With GGA-PBEsol, we obtain for Cu₄Ni (I4/m) a formation energy of 0.0 eV/atom.